Calculated properties

We ran AM05 on β-W and found that its computed band gap is 0.00 eV. As measured, it has a band gap of 0 eV (β, a metal, no gap).

We ran DFT-PBEsol on In2GaP2As (space group Cm, No. 8) and found that its energy of formation is -0.25 eV/atom.

When V6PtNi (space group Pm-3, No. 200) is calculated with DFT-PBEsol, the volume is 12.9 Å³/atom.

When Pb5SSe3Te (space group I4mm) (-2.25% uniaxial strain along [001], other dimensions held) is calculated with DFT-PBEsol, the lowest optical phonon at the zone centre (negative if imaginary) is -35.46 cm⁻¹.

We ran AM05 on RuPtO4 (space group Cmmm, No. 65) (+2.4% equibiaxial strain in (001), other strain components zero) and found that its density of states within about 0.2 eV of the Fermi level is 0.682 states/eV per atom, its energy relative to the unstrained cell is 18.38 meV/atom and its mean in-plane stress, positive in tension is 11.53 GPa.

We ran DFT (r2SCAN) on Ba2MgInAu4Zn4 (space group C2/m, No. 12) and found that its lowest optical phonon at the zone centre (negative if imaginary) is 44.99 cm⁻¹.

When GaAlBAs3 (space group P3m1, No. 156) (-3% equibiaxial strain in (0001)) is calculated with DFT (r2SCAN), the energy relative to the unstrained cell is 21.84 meV/atom and the mean in-plane stress, positive in tension is -6.193 GPa.

When tetragonal scheelite BiVO4 is calculated with GW (G0W0@PBEsol), the computed band gap is 3.55 eV.

When Hf2SnC (space group R3m, No. 160) is calculated with DFT (r2SCAN), the density of states within about 0.2 eV of the Fermi level is 0.323 states/eV per atom and the mean Fermi velocity is 6.869 10⁵ m/s.

We ran HISS on Rb2PbCd2S4 (space group C2/m) (remark: doubtful) and found that its mean electron mass is 0.48 m_e.

When Ni2AuPb (space group Fm-3m) is calculated with PET-OMAD-S (machine-learned potential) (remark: without LO-TO splitting), the top optical phonon is 180 cm-1.

We ran DFT-PBEsol on CsNaPH (space group P3m1, No. 156) (under an applied pressure of 3 GPa) and found that its lowest optical phonon at the zone centre (negative if imaginary) is 118.5 cm⁻¹, its mean electronic relative permittivity is 5.225, its long-wavelength refractive index (mean over directions) is 2.286 and its birefringence (extraordinary less ordinary index) is -0.021.

When ZrSiO4 (space group P63mc, No. 186) is calculated with DFT-PBEsol, the lowest optical phonon at the zone centre (negative if imaginary) is 18.19 cm⁻¹.

When CoAg2Cu (space group P4/mmm, No. 123) is calculated with DFT (r2SCAN), the energy of formation is 0.29 eV/atom.

When BaMgIn3 (space group I-4m2, No. 119) (+1% equibiaxial strain in (001)) is calculated with r²SCAN-L, the density of states within about 0.2 eV of the Fermi level is 0.349 states/eV per atom and the mean in-plane stress, positive in tension is 0.716 GPa.

When HfSn5Se12 (space group C2, No. 5) is calculated with SG4 (remark: doubtful: it relaxed to a cell whose proportions differ from the given one's by over 8%), the volume is 36.0 Å³/atom.